[GGA-PBEsol] ordered Sc0.25In0.5Al0.25N [C2/m], neutral point defect N_i, 32-atom supercell, elemental reference states: defect formation enthalpy ΔH_f = 2.37 eV
[PET-OMAD-S (machine-learned potential)] beta-GaInO3 (1 0 0), film 12.7 angstroms in thickness: surface energy σ = 0.48 J m⁻²